Calculated properties

YPS (Pnma), at 600 K by DFT (r2SCAN) -> cubic-to-harmonic force ratio in percent at classical thermal displacements 24, percent of heat-carrying phonon scattering due to four-phonon processes 9, percentage of lattice thermal conductivity from wave-like tunnelling 9